{"formula": "tungsten carbide (WC)", "sg": "P-6m2, No. 187", "case": "interstitial oxygen diffusion, at the highest saddle for diffusion in three dimensions, O next to 1 C and 1 W", "xc": "DFT-r2SCAN", "shortest O-C interatomic distance [Å]": 1.49, "shortest O-W interatomic distance [Å]": 1.88, "d(O–nearest ideal C site) [Å]": 1.31, "O jump distance [Å]": 2.02}